{"formula": "ordered W₀.₃₇₅Mo₀.₆₂₅", "sg": "Cmm2", "xc": "DFT (r2SCAN)", "a-axis lattice constant [angstrom]": 3.160, "b [angstrom]": 4.477, "length of lattice vector c [angstrom]": 17.87, "crystal density [g cm⁻³]": 13.54, "average nearest-neighbour interatomic distance [angstrom]": 2.734}